PBE run on calcite-type cadmium carbonate finished: softest optical mode frequency at q = 0 (negative if unstable) = 94.87 cm-1, orientationally averaged electronic relative permittivity εr,∞ = 3.322, long-wavelength refractive index n∞ averaged over polarisation directions = 1.823, double refraction (ne − no) = -0.253; vs observed: refractive index = 1.612 (otavite, calcite type, at 589 nm, along c)
LDA run on tantalum ditelluride, sheet, strained +3% along both in-plane axes finished: softest optical mode frequency at q = 0 (negative if unstable) = 94.91 cm-1